Ba3 Hg10 In1 (Immm, no. 71)
functional: r²SCAN
abs. cross section per particle volume (small sphere in water, 400–700 nm): 19 μm²/μm³
abs. cross section per particle volume (small sphere in water, 700–1350 nm): 4.6 μm²/μm³

LaFe6Sn6 (P6/mmm)
functional: r²SCAN
maximum spin moment within an atomic sphere: 2.85 Bohr magnetons
energy change from the most favourable altermagnetic order to the most favourable competing order: -273 meV per magnetic atom

As1 Ba1 Ir2 P1 (I4mm, no. 107)
functional: r²SCAN
unscreened Drude plasma energy: 4.17 eV
energy of the lowest plasmon mode: 14.43 eV
solar absorptivity of the opaque material: 56 %
light transmittance τv of a 10 nm layer: 39 %
spectral extent of optical hyperbolicity: 0.00 eV
avg. Im ε_inter for λ from 800 to 2500 nm: 9.0

B3 Mg2 Rh5 (P4/mbm, no. 127)
functional: r²SCAN
ΔHf: -0.56 eV atom⁻¹

TiV2W2 (P21/m)
functional: r²SCAN
elastic constant C44: 77.0 GPa
elastic constant C55: 76.2 GPa
elastic constant C66: 61.4 GPa
elastic constant C15: 16.4 GPa
elastic constant C25: -4.9 GPa
elastic constant C35: 0.1 GPa

Fe1 Hf1 Sb1 (F-43m, no. 216)
functional: r²SCAN
density of states at the Fermi level with spin-orbit coupling: 0.39 per eV per atom

Mo5 W4 Zr1 (P4/mmm, no. 123)
functional: r²SCAN
electronic density of states at the Fermi level N(EF): 0.45 per eV per atom

Cl1 La3 O8 Si2 (C2/c, no. 15)
functional: r2SCAN with spin–orbit coupling
VB spin splitting: 0.00 meV
linear-in-k valence-band spin-splitting parameter: 0.00 eV Å
CB spin splitting: 0.00 meV
conduction-band spin-splitting coefficient α: 0.00 eV Å

Sr2CoO4 (Cmce)
functional: r2SCAN with spin–orbit coupling
magnetocrystalline anisotropy constant: 0.0060 MJ/m³
magnetic anisotropy ΔE: 0.0034 meV per magnetic atom
spin magnetization μ₀M: 0.38 T

C1 Cr1 Ga1 Mn2 (P4/mmm, no. 123)
functional: r²SCAN
4p orbital population per Ga atom (occupied states): 2.6
gallium 4p band centre (filled states only, Fermi level at zero): -3.13 eV
2p orbital population per C atom (occupied states): 3.5
carbon 2p band centre (filled states only, Fermi level at zero): -4.67 eV

Au1 Bi3 Ni1 (P21/m, no. 11)
functional: r2SCAN+rVV10
electronic density of states at the Fermi level N(EF): 0.42 per eV per atom

CaYAu2In4 (Amm2)
functional: r²SCAN
unscreened Drude plasma energy: 3.55 eV
smallest eigenvalue of the unscreened plasma frequency tensor: 3.20 eV
energy of the lowest plasmon mode: 11.73 eV
localised surface plasmon Q factor (−ε1/ε2) for 633 nm light: 0.08
solar absorptivity of the opaque material: 40 %
light transmittance τv of a 10 nm layer: 17 %

Ba2 Co1 O2 Te2 Zn1 (P3m1, no. 156)
functional: r2SCAN+rVV10
magnitude of the Co quadrupole coupling constant: 38.1 MHz
position of the highest-frequency peak in the cobalt NQR spectrum: 8.12 MHz

Mn2 O9 Sc1 Sr3 (P-3m1, no. 164)
functional: r2SCAN+U
shear modulus: 105 GPa
modulus of elasticity: 260 GPa
Poisson coefficient: 0.24
crystal density: 5.26 g/cm³
K: 167 GPa
universal anisotropy: 0.05

Pd1 Pt1 Rh1 Sb1 (P4/nmm, no. 129)
functional: r²SCAN
interband contribution to ε2 at 3 eV: 12
interband contribution to ε2 at 5 eV: 8.4

Fe2 Sn1 Ta1 (Fm-3m, no. 225)
functional: r²SCAN
real part of the dielectric constant at a wavelength of 633 nm: 6.3
ε2 at 633 nm: 22